Computed values

Formula	Symmetry	System	Method	Result	expt.
Ti2Ge	P4/nmm	neutral Ti vacancy (8-fold site), 24-atom cell	HSE06	N(E) within ~0.4 eV of EF 0.603 states/eV per atom	-
KPtF₆	#166	(112̄0)-oriented surface, 11.4 Å thick film	r²SCAN	mean nearest-neighbour (NN) spacing 2.004 Å; geometric slab thickness excluding atomic radii 10.24 Å; shortest interatomic distance 1.887 Å	-
Ba₅B₄O₁₀F₂	#15	Be_B defect (site 2 of 2), 1 in every 8 substituted	r2SCAN+D3(BJ)-ATM	net spin magnetic moment per cell 1 Bohr magnetons; largest atomic spin magnetic moment 0.429 Bohr magnetons	-
TiVO4	P21/m	(010) surface, 11.0 Å film	HSE06	largest atomic spin magnetic moment 1.490 Bohr magnetons	-
MgPb₃S₄	#12	Sb_Mg defect, 1 in every 6 substituted	PBEsol	calculated E_LUMO − E_HOMO 0.000 eV	-
NaSrAs	#216	(1 1 0)-oriented surface, 10.1 Å thick film	revTPSS	VBM depth below vacuum 3.53 eV	-
TbNi₂Ge₂	#139	-	PBEsol	lattice parameter a 4.018 Å; lattice constant c 9.666 Å; crystal density 8.971 g/cc; mean nearest-neighbour (NN) spacing 2.482 Å; shortest interatomic distance 2.327 Å	a = 4.044, c = 9.782 Å (CeAl2Ga2 type)
Mn₂Co₂₁B₆	#225	C_B defect, 1 in every 6 substituted	PBEsol+DMFT	max. long-lived d moment (PM state) 3.466 Bohr magnetons; largest equal-time local magnetic moment of any d shell 3.663 Bohr magnetons	-
Hg2SeTe	Pmn21	(010) surface, 9.0 Å film	HSE12s	conduction band minimum below the vacuum level 4.33 eV	-
Y₂PdGe	#11	(0 0 1)-oriented surface, 14.5 Å thick film	HSEsol	calculated band gap Eg 0.00 eV	-
GeO2	C2/m	(001) surface, 6.0 Å film	r2SCAN+rVV10	VBM depth below vacuum 8.75 eV	-
W₅Ir₄Ni	#123	(1 1 0)-oriented surface, 7.7 Å thick film	HSE06	calculated band gap Eg 0.00 eV	-
MgTaGe	#129	-	vdW-DF3-opt2	N(E) within ~0.2 eV of EF 0.397 states/eV per atom	-
Pb₅Se₂Te₃	#166	(112̄0)-oriented surface, 8.9 Å thick film	HSE06	mean nearest-neighbour (NN) spacing 2.954 Å; geometric slab thickness excluding atomic radii 7.252 Å; shortest interatomic distance 2.849 Å	-
InGaS2Se	Cm	(010) surface, 5.7 Å film	r²SCAN	conduction band minimum below the vacuum level 4.05 eV	-
CdIn₂S₂Se₂	#5	Al_In defect (site 1 of 2), 1 in every 10 substituted	r2SCAN+rVV10	calculated widest DOS gap near the Fermi level EF 1.718 eV; calculated E_LUMO − E_HOMO 1.718 eV	undoped CdIn2S2Se2 (phase not stated): band gap 1.95 eV (298 K)